First-principles data

At the HSE06-D3(BJ)//r²SCAN+rVV10 level, the etch step (*CH2)SiF(CH3)2 + HF(g) + H2O(g) → *CH3 + H2O(g) + SiF2(CH3)2(g) (HF breaking the last Si-C back bond, with H2O as the proton's relay) on α-cristobalite SiO2(101) with 4.9 single silanols per nm² (1.63 nm² cell) (remark: not checked against measurements) shows an energy change on co-adsorbing the two unreacted molecules (negative means bound) of -1.25 eV, a relative energy of the separated products (separated reactants = 0) of -0.95 eV, a net energy change from separated reactants to separated products at the best site located of -1.00 eV, an energy of reaction from infinitely separated reactants to surface-bound products prior to desorption of -2.03 eV and an energy cost of releasing both volatile products from the surface into the gas phase of 1.09 eV.
According to HSE06-D3(BJ)//r²SCAN+rVV10, the etch step (*N)SiF3 + HF(g) + H2O(g) → *NH + H2O(g) + SiF4(g) (HF breaking the last Si-N back bond, with H2O as the proton's relay; once the site has reacted with 2 HF; the site also has a dative bond to *NH2) on β-Si3N4(10-10) with 4.5 NH2 and 4.5 NH per nm² (1.32 nm² cell) (remark: not checked against measurements) has an energy change on co-adsorbing the two unreacted molecules (negative means bound) of -1.45 eV, a relative energy of the separated products (separated reactants = 0) of -0.24 eV, an energy of reaction from infinitely separated reactants to surface-bound products prior to desorption of -1.75 eV and an energy cost of releasing both volatile products from the surface into the gas phase of 1.51 eV.